DFT results

Hf2In4Ga in P4/mbm, (100) facet, film thickness 15.0 Å; LDA; average DOS within approximately ±0.2 eV of the Fermi level: 0.700 states/eV per atom
Ni2HfSi in Pmma; vdW-DF-cx; average DOS within approximately ±0.2 eV of the Fermi level: 0.538 states/eV per atom
CaY2O2 in I4/mmm, (100) surface, 3.9 Å film; LDA (remark: doubtful); average DOS within approximately ±0.2 eV of the Fermi level: 0.907 states/eV per atom
Sc2Ni6Si in C2/m, (110) facet, film thickness 8.6 Å; HSE06; average DOS within approximately ±0.2 eV of the Fermi level: 0.439 states/eV per atom
beta-cobalt metal, (111) facet, film thickness 8.0 Å; LDA; average DOS within approximately ±0.2 eV of the Fermi level: 0.838 states/eV per atom; spin polarisation of the electronic states near the Fermi level: -59.68 %; maximum local spin moment: 1.690 μB; M_orb for the most magnetic atomic species: 0.053 μB
Ti4Ru5Ga in P4/mmm, (110) facet, film thickness 4.3 Å; HSE12s; average DOS within approximately ±0.2 eV of the Fermi level: 0.809 states/eV per atom
MgPd4Sn2 in R-3m, (0001) facet, film thickness 14.5 Å; optB88-vdW; average DOS within approximately ±0.2 eV of the Fermi level: 0.487 states/eV per atom
Co4NiAl3 in R3m, (11-20) facet, film thickness 3.9 Å; PBEsol; average DOS within approximately ±0.2 eV of the Fermi level: 1.231 states/eV per atom; spin polarisation of the electronic states near the Fermi level: -60.04 %; maximum local spin moment: 1.922 μB
FePd8 in I4/mmm, (110) surface, 11.6 Å film; HSE06; average DOS within approximately ±0.2 eV of the Fermi level: 0.447 states/eV per atom; spin polarisation of the electronic states near the Fermi level: -52.30 %; maximum local spin moment: 3.880 μB
U3Si in I4/mcm; PBEsol+SOC; average DOS within approximately ±0.2 eV of the Fermi level: 2.276 states/eV per atom
Au5CuBi4 in I4, (110) surface, 18.2 Å film; r²SCAN; average DOS within approximately ±0.2 eV of the Fermi level: 0.432 states/eV per atom
NbIr2Cu, (100) film, about 8 Å thick ({110} on the underlying tetragonal axes), with Ag for the outermost Cu; HSE06; average DOS within approximately ±0.2 eV of the Fermi level: 0.537 states/eV per atom
Y5PtZn4 in P4/mmm, (101) facet, film thickness 6.9 Å; PBEsol; average DOS within approximately ±0.2 eV of the Fermi level: 1.098 states/eV per atom
Ga (elemental gallium), thin (010)-oriented layer, ~12 Å thick, outermost Ga replaced by In; optPBE-vdW (remark: doubtful); average DOS within approximately ±0.2 eV of the Fermi level: 0.406 states/eV per atom
RhPt3Sb8 in R-3, (0001) facet, film thickness 7.4 Å; SOGGA; average DOS within approximately ±0.2 eV of the Fermi level: 0.616 states/eV per atom
NaPrS2 in R-3m, (11-20) facet, film thickness 8.1 Å; PBEsol; average DOS within approximately ±0.2 eV of the Fermi level: 1.609 states/eV per atom; spin polarisation of the electronic states near the Fermi level: 100 %; maximum local spin moment: 1.994 μB